## the reaction CH3C(C)CHC(C)CH* → CH3C(C)CHC(C)C* + H* on Ru(0001)
rev-vdW-DF2 results
r(C···H) of the scissile bond in the transition structure: 1.66 Å
ν_imag of the transition state (magnitude, slab frozen): 837 cm⁻¹
net Bader charge on the adsorbate in the activated complex: -1.44 e
zero-point energy correction to the forward activation energy: -0.14 eV

## (0001) surface of fluorinated α-Al2O3, 10.2 F atoms/nm², ligand transfer F* + AlCl(CH3)2 → Cl* + AlF(CH3)2, which hands Cl to a top Al atom (originally bonded to 2 O and 2 F), simulation cell with a 1.37 nm² cross-section parallel to the surface
r²SCAN+rVV10 results
remark: this method missed its lab check on barriers; a higher saddle may lie on the way; a lower path may exist; the starting site has a lower form
barrier height measured from the adsorbed state: 0.12 eV
transition-state energy relative to the separated reactants: -1.65 eV
activation energy of the reverse reaction, measured from the adsorbed products: 0.38 eV
overall activation barrier including product desorption (maximum energy increase from any state to a subsequent one): 2.02 eV

## clean molybdenum (110) surface, reaction Mo(NMe2)4 → C8H23MoN4* + H* (by C-H scission; Mo(NMe2)4 = tetrakis(dimethylamido)molybdenum) at a full inhibitor layer of (dimethylamino)trimethylsilane (bound by SiMe3(NMe2) → SiC5H14N* + ½ H2; 2.0 per nm²), surface cell area 1.54 nm², p = 10 Pa
transition-state theory on r²SCAN+rVV10 results
remark: not checked against measurements; with estimated vibrations
Arrhenius activation energy of the reaction from the adsorbed state at 250 °C: 1.14 eV
log10 of the forward prefactor in s⁻¹ at 250 °C, with the adsorbed state as the initial state: 9.4
log10 of the rate constant from the adsorbed state in s⁻¹ at 250 °C: -1.5
log10(k_−1/s⁻¹) for the reverse step at 250 °C: 7.9
log10 of the reactive sticking probability at 250 °C: -15.3

## InGaZnO4 in P2/m, Li on Zn's site next to N on O's site, Ga and Zn ordered in rows, charge +1, spin 1/2, on the O site with 2 Ga and 2 Zn at a mean 2.03 Å, about C1 symmetry, nucleus: N with 1 O at 1.35 Å and 2 Ga at 1.90 to 2.10 Å, part of the defect and with the most spin
HSE06 results
remark: this charge is never the stable one
net p-electron spin within the atom's projector augmented-wave sphere: 0.348 electrons